Simulation summary

At the r²SCAN+rVV10 level, the etch step (*O)2SiF2 + CF4(g) → (*O)SiF3 + *OCF3 (CF4 breaking the Si-O back bond) on amorphous SiO2 slab carrying 4.1 F atoms per nm² of surface (at the silicon atom that originally has 1.56 and 1.58 Å Si-F bonds and 1.60 and 1.61 Å Si-O bonds, losing the 1.61 Å bond, 1.45 nm² per cell) (remark: one patch of a glass that a learned potential made; one site of one small amorphous model; the surface is metastable, as it has a lower form; charges from the smooth valence density) shows a Bader charge of the reacting O atom at the transition state of -1.55 e, a Bader charge of the reacting Si atom at the transition state of 3.29 e, a Bader charge of the reacting C atom at the transition state of 2.59 e and a Bader charge of the reacting F atom at the transition state of -0.81 e. According to scalar-relativistic r²SCAN, a single gas-phase pair of neutral Na and Bi atoms (lowest of the calculated electronic states) has an energy of the next electron configuration found above the lowest (0.25 Å apart) of 0.41 eV, an energy of the next electron configuration found above the lowest (0.8 Å apart) of 0.73 eV, an energy of the next electron configuration found above the lowest (1 Å apart) of 0.77 eV, an energy of the next electron configuration found above the lowest (1.1 Å apart) of 0.50 eV, an energy of the next electron configuration found above the lowest (1.2 Å apart) of 0.35 eV and an energy of the next electron configuration found above the lowest (1.3 Å apart) of 0.26 eV.